Calculated properties

AgTlSb<sub>2</sub>Te<sub>4</sub> (R3m, #160), temperature: 600; PET-MAD, anharmonic (SCPH), on a structure that the potential relaxed and DFT didn't; lowest static phonon frequency in the supercell at 600 K (SCPH, machine-learned potential): -5 cm^-1; SCPH static frequency of the lowest cell-doubling phonon at 600 K with an MLIP: -5 cm^-1; static SCPH frequency of the lowest zone-center optical mode at 600 K using an MLIP: 10 cm^-1; lowest static optical phonon frequency at Γ, if that mode is polar (SCPH, ML potential, 600 K): 10 cm^-1; anharmonicity measure σ including zero-point motion at 600 K from SCPH with a machine-learned potential: 0.50; volume at 600 K from SCPH with a machine-learned potential: 34.41 Å³/atom